{"formula": "single molybdenum adatom on a bare GaN(10-10) surface", "xc": "transition-state theory on r²SCAN+rVV10", "remark": "this method missed its lab check on barriers; the adatom is metastable, as it's lower once it enters or rearranges the surface; assumes that the spin changes freely along the path", "rate per path of hopping in the second easiest direction (25 °C) [s⁻¹]": 3e-14, "rate per path of hopping in the second easiest direction (100 °C) [s⁻¹]": 8.1e-09, "rate per path of hopping in the second easiest direction (250 °C) [s⁻¹]": 0.013, "rate per path of hopping in the second easiest direction (400 °C) [s⁻¹]": 35}